crystal	space group	system	method	remark	result
Au2Sn2Sb	Cmc21	Cd substituting for Sn (next to 3 Au and 1 Sb), 1 in 12	r2SCAN+rVV10	-	DOS near E_F (about ±0.4 eV) 0.363 states/eV per atom
Sc2ZrAl5	I4/mmm, tetragonal	neutral Zr-on-Sc antisite defect, calculated in a cell of 32 atoms	PBEsol	doubtful: it relaxed to a cell whose proportions differ from the given one's by over 8%	DOS near E_F (about ±0.4 eV) 0.498 states/eV per atom
VWMoRu	F-43m, cubic	-	mBEEF	-	DOS near E_F (about ±0.4 eV) 0.944 states/eV per atom
Sr2CoAuN	P4/mmm, tetragonal	substitutional Ga on the Au site, 1 in every 6 substituted	HSE06	-	DOS near E_F (about ±0.4 eV) 0.378 states/eV per atom
ZrTiPd	P4/mmm	-	PBEsol	-	DOS near E_F (about ±0.4 eV) 0.792 states/eV per atom
Ir3RhAl4	I4/mmm, tetragonal	substitutional Pb on the Al site, 1 in every 16 substituted	r²SCAN	-	DOS near E_F (about ±0.4 eV) 0.241 states/eV per atom
Mg3Y3ZnSi2	P-62m, hexagonal	-	TASK	-	DOS near E_F (about ±0.4 eV) 0.375 states/eV per atom
ZrTi2Fe3	P4/mmm, tetragonal	substitutional Cu on the Fe site (next to 6 Fe, 4 Ti and 4 Zr), 1 in every 12 substituted	BEEF-vdW	-	DOS near E_F (about ±0.4 eV) 0.610 states/eV per atom
Sr2TaNbO6	P4/mmm, tetragonal	neutral Nb-on-Ta antisite defect, calculated in a cell of 40 atoms	HSE06	-	DOS near E_F (about ±0.4 eV) 0.214 states/eV per atom
Sb3Se4	R-3m, rhombohedral	neutral Se-site vacancy (3-fold site), calculated in a cell of 49 atoms	rev-vdW-DF2	-	DOS near E_F (about ±0.4 eV) 0.357 states/eV per atom
Ti5As3	P6_3/mcm, hexagonal	-	PBEsol	-	DOS near E_F (about ±0.4 eV) 0.911 states/eV per atom
LiFePb2O6	R3, rhombohedral	-	MS-B86bl	doubtful: the cell isn't fully relaxed	DOS near E_F (about ±0.4 eV) 0.327 states/eV per atom; spin polarization ratio near the Fermi energy -77.73 %; maximum local spin moment 1.297 Bohr magnetons